According to RPBE//rev-vdW-DF2, the reaction Ru(C2H5)Cp(CO)2* → Ru(C2H5)(CO)2* + (Cp)* on Ru(0001) precovered with 7.5 NH per nm² (1.59 nm² cell) (remark: the reactant is unbound in this method, so this means little) has an energy barrier for the surface reaction from the adsorbed initial state of 1.09 eV.
At the rev-vdW-DF2 level, hydrogen abstraction from Ta(CH₃CH(CH₂)CH₃)I4* by the Al-terminated Al₃Ta(110) surface to form Ta(CH₃C(CH₂)CH₃)I4* and H* (remark: this method missed its lab check) shows an energy barrier for the surface reaction from the adsorbed initial state of 1.25 eV.